Compound  Space group  Case  Functional  Remark  VBM depth below vacuum [eV]
rhombohedral InGaNAs  R3m, #160  (112̄0) surface, 7.4 Å film  DFT (LDA)  -  4.97
trigonal SrMg₂As₂  P3̄m1, #164  (101̄1) surface, 6.8 Å film  DFT-PBEsol  -  3.93
triclinic CsHS₂O₇  P1̄, #2  (010) surface, 7.6 Å film  HISS+SOC  -  9.79
tetragonal Cd₄MnS₄Se  I4̄, #82  (100) surface, 9.2 Å film  DFT (r2SCAN)  -  5.46
rhombohedral Sn₂Se₃  R3̄c, #167  (0001) surface, 6.5 Å film  HSEsol  doubtful: this k-mesh is coarse for a metal  5.40
laurionite-type SrHOI  -  (110) surface, 9.2 Å film  hybrid DFT (HSE06)  -  6.47
LaCN2F  Cmcm  (100) surface, 7.7 Å film  DFT (r2SCAN)  -  5.28
tetragonal K₂NiO₂  I4/mmm, #139  (110) surface, 5.5 Å film  DFT-PBEsol  -  3.97